Simulation summary

compound	case	theory	shortest bond from adsorbate C to surface Ru [Å]	C-H bond length within the adsorbate [Å]
RuCp2 adsorbed on Ru(0001) precovered with 10.1 O per nm²	1.59 nm² cell	rev-vdW-DF2	2.31	1.14